Calculated properties

formula & case & functional & remark & result \\
\hline
slab model of the orthorhombic Pca21 ZrO$_2$ (111) surface (free-standing, 8 cation layers) & polarization along c, per 46 Å² cell: 4 H$_2$O on each side, 1 H⁺ removed from the positive side and added to the negative side & r2SCAN+rVV10 & not checked against measurements & cation layer 1–2 spacing change vs. bulk (layer 1 at the positive polar face) -0.6 %; cation layer 2–3 spacing change vs. bulk (layer 1 at the positive polar face) -0.3 %; cation layer 3–4 spacing change vs. bulk (layer 1 at the positive polar face) -0.1 %; cation layer 4–5 spacing change vs. bulk (layer 1 at the positive polar face) 0.0 %; cation layer 5–6 spacing change vs. bulk (layer 1 at the positive polar face) 0.0 %; cation layer 6–7 spacing change vs. bulk (layer 1 at the positive polar face) -0.1 % \\
slab model of the orthorhombic Pca21 HfO$_2$ (101) surface (free-standing, 8 cation layers) & unpassivated film, in-plane lattice biaxially strained by +1.5%, c is the polar axis & r2SCAN+rVV10 & this method missed its lab check; it may have no barrier to the lower form; only metastable & cation layer 1–2 spacing change vs. bulk (layer 1 at the positive polar face) -28.3 %; cation layer 2–3 spacing change vs. bulk (layer 1 at the positive polar face) 15.4 %; cation layer 3–4 spacing change vs. bulk (layer 1 at the positive polar face) -7.7 %; cation layer 4–5 spacing change vs. bulk (layer 1 at the positive polar face) 1.8 %; cation layer 5–6 spacing change vs. bulk (layer 1 at the positive polar face) 1.6 %; cation layer 6–7 spacing change vs. bulk (layer 1 at the positive polar face) 7.4 % \\
a free-standing (001) film of 8 cation layers cut from polar orthorhombic (Pca21) Hf0.5Zr0.5O2 & polar axis c, Hf and Zr in alternate planes, with 2 × (O replaced by 2 F) on each face per 26 Å² cell, faces named by its polarization as cut & r2SCAN+rVV10 & not checked against measurements; the film left that phase as it relaxed, and what it became depends on the search & cation layer 1–2 spacing change vs. bulk (layer 1 at the positive polar face) 11.5 %; cation layer 2–3 spacing change vs. bulk (layer 1 at the positive polar face) -8.2 %; cation layer 3–4 spacing change vs. bulk (layer 1 at the positive polar face) 11.8 %; cation layer 4–5 spacing change vs. bulk (layer 1 at the positive polar face) -8.5 %; cation layer 5–6 spacing change vs. bulk (layer 1 at the positive polar face) 11.9 %; cation layer 6–7 spacing change vs. bulk (layer 1 at the positive polar face) -8.2 % \\
a free-standing (010) film of 6 cation layers cut from brookite (Pbca) TiO2 & indexed on a 9.2 × 5.4 × 5.1 Å cell, bare & r2SCAN+rVV10 & this method missed its lab check & interlayer relaxation between cation layers 1 and 2 relative to the bulk (numbered from the surface, averaged over both faces) -1.1 %; interlayer relaxation between cation layers 2 and 3 relative to the bulk (numbered from the surface, averaged over both faces) 0.0 %; interlayer relaxation between cation layers 3 and 4 relative to the bulk (numbered from the surface, averaged over both faces) -0.1 % \\